Computed values

With RPBE + defect scattering theory, we obtain for a native Si interstitial in Ru2Si (space group Pnma) (remark: not checked against measurements; a host atom left its site as it relaxed; may depend on the cell's size) an orientationally averaged specific residual resistivity (dilute limit) of 80.5 μΩ cm per at.%.
With RPBE + defect scattering theory, we obtain for interstitial Al in Re2Al (space group I4/mmm) (remark: not checked against measurements; a host atom left its site as it relaxed; spin-orbit coupling would change it) an orientationally averaged specific residual resistivity (dilute limit) of 21.0 μΩ cm per at.%.
With r2SCAN + defect scattering theory, we obtain for interstitial H in CuAl2 (space group I4/mcm) (remark: not checked against measurements) an orientationally averaged specific residual resistivity (dilute limit) of 2.32 μΩ cm per at.%, a dρ_0,a/dc (c → 0) of 2.26 μΩ cm per at.% and a Δρ_0,c per at.% in the dilute limit of 2.44 μΩ cm per at.%.
With r2SCAN + defect scattering theory, we obtain for O in an interstitial position in Al3Ru2 (space group I4/mmm) (remark: not checked against measurements) an orientationally averaged specific residual resistivity (dilute limit) of 24.0 μΩ cm per at.%, a dρ_0,a/dc (c → 0) of 12.3 μΩ cm per at.% and a Δρ_0,c per at.% in the dilute limit of 47.6 μΩ cm per at.%.